Relaxed structures from a DFT study of O on As's site at the As core of the 30° Shockley partial in BAs (F-43m)

They can include metastable forms and reference structures, such as a clean host or a free molecule. Learned potentials proposed many of the starting structures, and made any amorphous part.

The defect in the dipole's cell (As287B288O, charge +1), relaxed in r2SCAN:
576
Lattice="18.0959 -16.6167 0.8433 17.1672 16.6167 -0.6945 0 0 13.5337" pbc="T T T"
As 10.552 7.942 -0.268
As 22.318 7.951 -0.15
B 12.524 8.629 -0.171
B 24.257 8.662 -0.214
As 12.545 10.715 -0.151
B 14.55 3.09 -0.058
As 14.51 5.165 -0.116
As 20.395 5.183 -0.096
B 16.47 5.858 -0.095
B 22.335 5.884 -0.141
As 16.459 7.934 -0.109
B 18.416 8.625 -0.105
As 18.429 10.7 -0.083
B 14.521 11.395 -0.092
B 20.384 11.392 -0.101
As 18.502 2.413 -0.022
B 20.439 3.111 -0.048
As 14.575 13.473 -0.022
As 20.421 13.464 -0.043
B 16.549 14.166 -0.003
B 12.668 0.32 0.074
B 18.585 0.339 0.065
B 22.656 -2.41 0.224
As 10.708 -0.411 0.164
B 10.912 -2.458 0.277
As 24.712 -5.859 0.38
B 9.008 -5.184 0.393
As 8.981 -3.097 0.408
As 26.688 -3.021 0.421
As 7.084 -5.902 0.498
B 26.683 -5.135 0.471
B 5.202 -2.471 0.617
As 5.414 -0.398 0.711
B 28.709 -2.377 0.77
B 3.458 0.334 0.775
As 34.784 -0.356 0.96
B 32.864 0.351 1.014
As 3.58 2.415 0.995
B 5.583 3.06 1.067
As 5.612 5.159 1.145
As 28.856 -0.297 1.155
B 29.116 3.187 1.295
As 29.139 5.238 1.323
B 7.585 5.845 1.32
B 25.251 5.92 1.441
As 25.236 7.971 1.445
B 9.566 8.654 1.39
As 9.619 2.345 1.514
As 27.182 2.523 1.487
As 11.552 5.158 1.498
As 23.319 5.198 1.538
As 13.511 7.939 1.537
As 21.431 2.422 1.644
B 11.583 3.075 1.572
B 23.358 3.129 1.581
As 17.461 5.172 1.606
B 13.518 5.857 1.558
B 19.41 5.863 1.595
As 19.391 7.933 1.583
B 15.477 8.626 1.578
B 21.338 8.623 1.554
As 15.494 10.705 1.602
As 21.339 10.687 1.576
B 17.457 11.393 1.618
B 21.529 0.348 1.728
As 15.56 2.408 1.656
B 17.508 3.099 1.656
As 17.503 13.47 1.68
B 19.461 14.163 1.668
B 17.758 -13.478 1.841
As 13.714 -0.364 1.779
As 19.594 -0.35 1.759
As 25.398 -0.296 1.751
B 15.653 0.335 1.752
As 15.799 -14.173 1.855
As 17.804 -11.404 1.908
B 19.767 -10.719 1.923
B 15.867 -7.946 1.947
As 15.848 -5.876 1.935
B 17.797 -5.188 1.924
As 17.748 -3.114 1.873
B 13.828 -2.435 1.884
B 19.695 -2.424 1.87
B 9.767 0.289 1.874
B 13.916 -10.698 1.959
As 13.919 -8.633 1.977
As 19.783 -8.642 1.951
B 21.748 -7.958 1.993
As 21.74 -5.876 1.975
B 11.942 -5.205 1.989
B 23.702 -5.177 2.037
As 11.903 -3.141 1.951
As 23.668 -3.096 1.965
B 25.621 -2.36 2.021
As 25.696 -8.669 2.14
B 10.017 -7.959 2.059
As 10.002 -5.9 2.06
As 27.678 -5.86 2.206
B 6.113 -5.249 2.222
B 8.042 -2.529 2.18
B 27.168 0.57 2.174
As 6.122 -3.2 2.272
B 29.663 -5.197 2.372
As 29.708 -3.115 2.449
B 31.71 -2.442 2.519
As 2.426 -0.361 2.466
B 0.493 0.346 2.522
B 6.255 0.323 2.474
As 8.051 -0.546 2.624
As 31.908 -0.355 2.69
B 30.028 0.35 2.777
As 6.537 2.38 2.788
As 30.083 2.455 2.93
B 28.167 5.931 3.032
B 8.566 3.026 3.105
B 26.209 3.288 3.139
As 8.573 5.132 3.063
As 26.206 5.294 3.13
As 10.551 7.947 3.117
B 10.548 5.848 3.154
B 22.339 5.872 3.242
As 22.317 7.936 3.233
B 12.524 8.633 3.215
B 24.263 8.624 3.171
As 12.542 10.721 3.236
As 12.619 2.396 3.305
As 24.324 2.459 3.277
B 14.568 3.099 3.328
B 20.444 3.105 3.334
As 14.519 5.173 3.268
As 20.397 5.176 3.287
B 16.475 5.862 3.289
As 16.46 7.936 3.274
B 18.415 8.624 3.278
As 18.424 10.697 3.301
B 14.518 11.398 3.296
B 20.375 11.385 3.282
As 20.405 13.457 3.339
B 18.602 0.338 3.441
B 24.361 0.367 3.39
As 18.506 2.412 3.36
As 14.567 13.476 3.369
B 16.541 14.167 3.388
As 18.715 -14.18 3.519
B 20.693 -13.489 3.538
As 16.663 -0.353 3.46
As 22.474 -0.338 3.458
B 12.776 0.325 3.475
B 14.852 -13.466 3.572
As 14.883 -11.395 3.631
As 20.742 -11.414 3.613
B 16.834 -10.71 3.61
As 16.844 -8.636 3.635
B 18.8 -7.951 3.639
As 18.784 -5.876 3.626
B 14.867 -5.191 3.626
B 20.74 -5.19 3.647
As 14.821 -3.12 3.578
As 20.693 -3.115 3.589
B 16.758 -2.426 3.552
B 22.641 -2.41 3.611
As 10.869 -0.384 3.553
B 22.719 -10.743 3.673
As 22.738 -8.652 3.697
As 10.998 -8.636 3.738
B 12.944 -7.949 3.681
As 12.926 -5.887 3.671
B 10.928 -2.468 3.65
B 24.709 -7.958 3.797
As 24.714 -5.86 3.762
B 9.048 -5.287 3.795
As 9.034 -3.259 3.795
As 26.703 -3.035 3.798
As 7.091 -5.94 3.882
B 26.689 -5.142 3.852
B 5.178 -2.467 3.989
B 27.229 0.565 4.001
B 28.737 -2.393 4.133
As 5.232 -0.367 4.114
B 3.346 0.348 4.199
As 34.767 -0.356 4.366
As 28.99 -0.32 4.418
B 32.838 0.35 4.422
As 3.55 2.43 4.388
B 5.552 3.108 4.463
As 5.596 5.184 4.541
B 29.135 3.196 4.646
As 27.213 2.516 4.719
As 29.144 5.245 4.698
B 7.58 5.85 4.705
B 9.564 8.658 4.776
As 9.639 2.355 4.889
As 11.559 5.164 4.88
As 23.316 5.196 4.932
B 13.523 5.86 4.941
B 25.249 5.915 4.856
As 13.513 7.94 4.92
As 25.238 7.962 4.854
B 21.339 8.62 4.935
As 25.524 -0.281 5.012
As 15.572 2.41 5.043
As 21.425 2.42 5.037
B 11.601 3.083 4.952
B 17.516 3.101 5.041
B 23.352 3.129 4.974
As 17.465 5.174 4.99
B 19.412 5.863 4.978
As 19.392 7.933 4.966
B 15.478 8.625 4.962
As 15.494 10.702 4.986
As 21.338 10.683 4.955
B 17.455 11.39 5.002
B 15.688 0.337 5.145
B 21.507 0.346 5.136
As 17.5 13.465 5.065
B 19.453 14.161 5.052
As 15.792 -14.174 5.246
B 17.752 -13.479 5.229
As 13.769 -0.362 5.175
As 19.579 -0.351 5.163
B 9.884 0.31 5.233
As 17.801 -11.404 5.293
B 13.92 -10.695 5.339
B 19.765 -10.718 5.308
As 19.783 -8.64 5.334
B 15.868 -7.946 5.332
As 15.848 -5.876 5.321
B 17.796 -5.188 5.309
As 11.918 -3.146 5.33
As 17.747 -3.115 5.26
As 23.68 -3.084 5.344
B 13.844 -2.436 5.267
B 19.692 -2.425 5.258
As 13.92 -8.633 5.362
B 21.749 -7.956 5.376
As 21.743 -5.872 5.357
B 11.95 -5.215 5.372
B 23.708 -5.17 5.418
B 25.646 -2.348 5.385
As 25.694 -8.666 5.524
B 10.028 -7.989 5.459
As 10.023 -5.949 5.46
B 8.064 -2.593 5.5
As 8.068 -0.566 5.484
As 27.675 -5.856 5.594
B 6.113 -5.254 5.594
As 6.12 -3.202 5.636
B 29.657 -5.19 5.763
As 29.696 -3.103 5.845
B 6.259 0.323 5.801
B 31.692 -2.434 5.912
As 2.384 -0.361 5.87
B 0.48 0.349 5.922
As 31.819 -0.341 6.108
B 29.863 0.383 6.2
As 6.541 2.383 6.152
As 30.035 2.468 6.321
As 8.574 5.131 6.442
B 28.175 5.912 6.425
B 8.573 3.023 6.481
B 26.27 3.118 6.513
As 26.24 5.203 6.511
B 10.55 5.847 6.535
As 10.552 7.945 6.5
B 22.334 5.877 6.628
As 22.316 7.941 6.617
B 12.525 8.632 6.597
B 24.258 8.644 6.552
As 12.545 10.717 6.617
B 24.51 0.379 6.739
As 12.625 2.399 6.688
As 18.502 2.412 6.748
As 24.347 2.44 6.654
B 14.572 3.101 6.712
B 20.439 3.108 6.721
As 14.521 5.175 6.653
As 20.393 5.179 6.672
B 16.477 5.863 6.674
As 16.461 7.938 6.659
B 18.416 8.624 6.662
As 18.425 10.698 6.685
B 14.52 11.396 6.677
B 20.377 11.385 6.663
As 14.573 13.474 6.749
As 20.41 13.458 6.716
As 22.553 -0.339 6.82
B 12.792 0.328 6.85
B 18.587 0.338 6.838
B 16.545 14.166 6.77
As 18.712 -14.178 6.908
B 20.682 -13.48 6.929
B 16.756 -2.427 6.941
As 10.895 -0.38 6.922
As 16.656 -0.354 6.861
B 14.83 -13.473 6.962
As 14.875 -11.399 7.018
As 20.738 -11.407 7.001
B 16.831 -10.713 6.996
As 16.843 -8.638 7.02
B 18.8 -7.952 7.024
As 18.786 -5.876 7.01
B 14.866 -5.192 7.014
B 20.744 -5.189 7.031
As 14.82 -3.121 6.968
As 20.699 -3.111 6.971
B 10.938 -2.464 7.017
B 22.655 -2.411 6.992
B 22.713 -10.729 7.064
As 10.997 -8.648 7.139
As 22.735 -8.645 7.086
B 12.943 -7.954 7.068
As 12.924 -5.89 7.06
As 24.711 -5.857 7.147
B 24.707 -7.956 7.182
B 9.051 -5.282 7.162
B 26.683 -5.134 7.239
As 9.043 -3.253 7.153
As 26.689 -3.02 7.188
As 7.091 -5.928 7.259
B 5.186 -2.471 7.36
B 28.709 -2.376 7.538
As 5.263 -0.372 7.481
B 3.364 0.344 7.571
As 34.779 -0.356 7.745
B 32.861 0.351 7.794
As 3.554 2.426 7.767
B 5.555 3.098 7.838
As 28.858 -0.296 7.923
As 5.598 5.178 7.921
B 29.117 3.186 8.066
As 29.139 5.238 8.098
B 7.58 5.846 8.087
B 25.251 5.921 8.212
As 25.237 7.972 8.219
B 9.565 8.654 8.158
As 9.639 2.351 8.266
As 27.182 2.523 8.256
B 11.595 3.082 8.333
B 23.358 3.13 8.35
As 11.557 5.162 8.262
As 23.319 5.199 8.307
B 13.521 5.86 8.324
As 13.513 7.941 8.305
B 15.478 8.627 8.346
B 21.341 8.625 8.32
As 21.344 10.69 8.336
As 8.06 -0.55 8.406
As 15.563 2.408 8.432
As 21.431 2.422 8.413
B 17.51 3.1 8.428
As 17.463 5.174 8.376
B 19.411 5.864 8.364
As 19.393 7.935 8.351
As 15.495 10.706 8.371
B 17.459 11.394 8.386
As 17.506 13.471 8.449
B 19.466 14.163 8.434
As 19.593 -0.35 8.532
As 25.398 -0.296 8.518
B 15.661 0.336 8.546
B 21.528 0.348 8.498
As 15.798 -14.173 8.628
B 17.755 -13.478 8.615
As 17.748 -3.114 8.645
B 19.695 -2.424 8.64
As 13.725 -0.364 8.58
B 9.87 0.299 8.567
As 17.803 -11.404 8.68
B 13.917 -10.698 8.729
B 19.766 -10.719 8.697
As 13.919 -8.633 8.75
As 19.783 -8.642 8.722
B 15.867 -7.947 8.718
As 15.849 -5.876 8.706
As 21.74 -5.877 8.745
B 17.797 -5.188 8.694
As 11.908 -3.139 8.711
As 23.667 -3.096 8.733
B 13.833 -2.435 8.653
B 21.748 -7.959 8.765
B 11.943 -5.204 8.758
B 23.702 -5.177 8.805
B 8.067 -2.531 8.83
B 25.62 -2.36 8.789
As 25.695 -8.669 8.907
B 10.018 -7.957 8.852
As 10.004 -5.898 8.86
B 27.168 0.57 8.942
As 27.677 -5.86 8.974
B 6.12 -5.245 8.972
As 6.14 -3.196 9.002
B 29.663 -5.197 9.141
As 29.708 -3.115 9.217
B 6.367 0.303 9.16
B 31.71 -2.442 9.29
As 2.436 -0.363 9.27
B 0.5 0.345 9.321
As 31.906 -0.356 9.465
B 30.027 0.348 9.549
As 6.551 2.366 9.518
As 30.084 2.453 9.7
As 8.572 5.123 9.824
B 28.166 5.936 9.808
B 8.553 3.011 9.854
B 26.209 3.29 9.907
As 26.206 5.297 9.901
B 10.543 5.839 9.918
As 10.549 7.941 9.884
B 24.266 8.645 9.939
As 24.325 2.46 10.045
As 14.512 5.167 10.036
B 22.341 5.881 10.011
As 16.46 7.935 10.042
As 22.322 7.948 10
B 12.522 8.63 9.982
B 18.417 8.626 10.045
As 12.542 10.719 10.004
B 20.386 11.393 10.045
As 12.596 2.385 10.074
As 18.506 2.413 10.131
B 14.554 3.092 10.099
B 20.446 3.108 10.103
As 20.399 5.181 10.055
B 16.471 5.86 10.058
As 18.431 10.7 10.068
B 14.518 11.396 10.064
As 14.57 13.475 10.138
As 20.427 13.463 10.096
As 16.66 -0.352 10.243
As 22.476 -0.338 10.226
B 18.601 0.34 10.218
B 24.362 0.368 10.157
B 16.546 14.166 10.158
As 18.719 -14.181 10.297
B 14.852 -13.466 10.343
B 20.697 -13.491 10.318
B 16.754 -2.425 10.324
As 10.733 -0.402 10.323
B 12.694 0.321 10.264
As 14.884 -11.395 10.401
As 20.743 -11.416 10.389
B 16.835 -10.71 10.38
As 16.845 -8.637 10.405
B 18.8 -7.951 10.408
As 12.921 -5.879 10.443
As 18.785 -5.877 10.395
B 14.864 -5.188 10.398
B 20.741 -5.19 10.416
As 14.814 -3.117 10.352
As 20.694 -3.115 10.357
B 10.919 -2.455 10.394
B 22.642 -2.41 10.379
B 22.722 -10.747 10.454
As 22.74 -8.655 10.473
As 10.996 -8.629 10.52
B 12.942 -7.943 10.452
As 24.714 -5.861 10.53
B 24.709 -7.96 10.566
As 7.091 -5.909 10.647
B 9.014 -5.185 10.575
B 26.689 -5.142 10.619
As 8.991 -3.096 10.556
As 26.703 -3.036 10.565
B 5.211 -2.475 10.729
B 27.228 0.565 10.769
B 28.735 -2.394 10.901
As 5.436 -0.41 10.863
B 3.486 0.33 10.974
As 34.77 -0.357 11.145
As 28.987 -0.321 11.186
B 32.84 0.35 11.198
As 3.588 2.415 11.157
B 5.593 3.055 11.234
As 5.615 5.154 11.316
B 29.135 3.195 11.413
As 27.213 2.515 11.486
As 29.145 5.243 11.466
B 7.587 5.843 11.472
B 9.564 8.655 11.543
As 11.526 5.125 11.646
B 25.249 5.926 11.623
As 25.235 7.978 11.622
As 9.533 2.263 11.652
B 11.545 3.015 11.717
B 23.353 3.133 11.74
As 23.317 5.202 11.699
B 13.503 5.836 11.707
B 19.415 5.87 11.745
As 13.503 7.926 11.687
As 19.399 7.945 11.733
B 15.473 8.617 11.728
B 21.351 8.643 11.702
As 21.359 10.719 11.722
As 25.524 -0.282 11.779
As 15.56 2.409 11.811
As 21.427 2.423 11.804
B 17.51 3.102 11.808
As 17.464 5.176 11.757
As 15.494 10.698 11.753
B 17.46 11.389 11.768
As 17.514 13.465 11.83
B 19.477 14.16 11.815
As 13.708 -0.361 11.949
As 19.584 -0.35 11.931
B 15.652 0.337 11.918
B 21.511 0.348 11.904
As 15.794 -14.174 12.016
B 17.756 -13.479 12.002
As 17.746 -3.115 12.027
B 13.819 -2.431 12.037
B 19.692 -2.424 12.026
B 9.504 0.123 12.02
As 17.803 -11.405 12.063
B 13.919 -10.694 12.107
B 19.767 -10.719 12.079
As 13.92 -8.63 12.129
As 19.785 -8.641 12.104
B 21.751 -7.957 12.146
B 15.868 -7.945 12.099
As 15.848 -5.875 12.088
As 21.744 -5.873 12.126
B 11.935 -5.194 12.141
B 17.796 -5.188 12.077
As 11.887 -3.127 12.099
As 23.681 -3.084 12.111
B 10.013 -7.947 12.228
As 9.994 -5.883 12.231
B 23.709 -5.171 12.186
B 25.646 -2.348 12.152
As 25.696 -8.671 12.29
B 8.054 -2.216 12.282
O 8.063 -0.604 12.284
As 27.674 -5.858 12.36
B 6.148 -5.197 12.361
As 6.154 -3.113 12.405
B 29.657 -5.192 12.529
B 6.64 0.134 12.543
As 29.695 -3.105 12.611
As 2.453 -0.366 12.626
B 31.692 -2.435 12.678
B 0.524 0.345 12.681
As 31.813 -0.342 12.874
As 6.625 2.298 12.92
B 29.859 0.382 12.966
As 30.035 2.466 13.087
As 8.579 5.132 13.211
B 28.174 5.916 13.183
B 8.578 3.033 13.259
B 26.27 3.12 13.278
As 26.24 5.205 13.275
B 10.547 5.843 13.304
As 24.347 2.441 13.42
B 24.511 0.38 13.505
As 12.587 2.384 13.453
As 16.651 -0.353 13.618
As 22.556 -0.338 13.586
As 18.729 -14.181 13.672
B 14.829 -13.473 13.727
B 20.704 -13.491 13.693
As 14.811 -3.119 13.731
As 20.701 -3.111 13.737
B 16.75 -2.426 13.704
As 14.875 -11.398 13.783
As 20.747 -11.415 13.767
B 16.83 -10.712 13.762
B 22.723 -10.742 13.829
As 16.844 -8.638 13.786
B 18.8 -7.951 13.79
B 12.94 -7.949 13.831
As 12.919 -5.883 13.821
As 18.787 -5.876 13.776
B 14.862 -5.19 13.778
B 20.745 -5.188 13.797
As 22.74 -8.653 13.852
As 10.994 -8.641 13.892
B 24.709 -7.959 13.948
